DFT results

formula & symmetry & functional & total magnetic moment per atom [μ_B/atom] \\
\hline
monoclinic Mn2ZnAs2 & Cm & r2SCAN+rVV10 & 0.00 \\